First-principles data

When N on O's site near the interface of amorphous SiO2 on amorphous InGaZnO4 (0.3 Å into the amorphous SiO2 from interface 1, at a site bonded to 1 In + 1 Si + 1 Zn) is calculated with r²SCAN (remark: one site in one model; includes a wider rearrangement of the stack; not converged with the cell's size; an unsure charge correction; its depth differs with its charge; the same calculation in HSE06 missed its lab check), the ε(+5/+1) − E_VBM, a-InGaZnO4 is 0.83 eV. When oxygen vacancy near the a-Al2O3/a-InGaZnO4 interface (in the amorphous Al2O3, 0.4 Å away from interface 2) is calculated with r²SCAN (remark: one site in one model; a metastable level in HSE06; includes a wider rearrangement of the stack; the same calculation in HSE06 missed its lab check), the ε(+1/0) − E_VBM, a-InGaZnO4 is 1.49 eV.